Computed values

Formula & Space group & Case & Method & Remark & γ$_{surf}$ [J m⁻²] \\
\hline
MnP-type WP & Pnma & (210) surface & PBEsol & - & 2.1 \\
NpPd3 & Pm-3m & (100) surface & r²SCAN & - & 1.6 \\
Fe$_5$Co$_6$Si & Immm, No. 71 & (123)-oriented surface & r²SCAN & - & 2.5 \\
Ti$_4$WIr$_3$ & Im-3m, No. 229 & (211)-oriented surface & PBEsol & - & 2.7 \\
orthorhombic K$_3$SbS$_4$ & - & (010)-oriented surface & r2SCAN+rVV10 & - & 0.3 \\
Cu2Ga2Se3S & C2 & (110) surface & r2SCAN+rVV10 & - & 0.6 \\
Lu$_2$SiO$_5$ & P2$_1$/c, No. 14 & (10-2)-oriented surface & r²SCAN & - & 0.9 \\
Sr2EuSbO6 & P21/c & (11-1) surface & r²SCAN & - & 1.1 \\
In$_4$Bi$_3$As & P-43m, No. 215 & (100)-oriented surface & r2SCAN+rVV10 & - & 0.5 \\
PrRhIn4 & Pmma & (001) surface & r2SCAN+rVV10 & - & 1.0 \\
SrIn2Se4 & Fddd & (010) surface & r²SCAN & - & 0.4 \\
Ag2CrF8 & P-1 & (10-1) surface & r²SCAN & - & 0.1 \\
ZnCo2O4 & Fd-3m & (211) surface, no spin & r²SCAN & may be polar & 2.3 \\
CaP$_2$ & I4$_1$22, No. 98 & (310)-oriented surface & r²SCAN & perhaps lowered by a distortion & 0.5 \\
AgGeON & Pmc2$_1$, No. 26 & (012)-oriented surface & r²SCAN & may be polar & 1.2 \\
Rb4BaF5 & I4/m & (210) surface & r²SCAN & - & 0.2 \\